compound; system; functional; remark; initial-state oxygen 1s core-electron binding energy minus its mean value in the film without defects [eV]; initial-state O 1s core-level binding energy shift relative to the same atom in the defect-free structure [eV]
InGaZnO4 (amorphous, quench rate = 3 K/ps); "O atom (bonded to 1 In and 2 Ga; to 2 In and 2 Ga without the defect; 3.03 Å from the defect) at an O vacancy holding one H (charge +1; as H on metal; the missing O was bonded to 1 In, 1 Ga and 2 Zn; nearest metals Zn at 1.7 Å, Zn at 1.8 Å, Ga at 2.1 Å, In at 3.0 Å and Zn at 3.2 Å)"; r2SCAN; "not checked against measurements; a learned potential made the glass; includes a lasting rearrangement of the glass; without the cell's charged background, about 0.2 eV higher per unit of positive charge; with the core hole its sign may differ"; 0.10; -0.21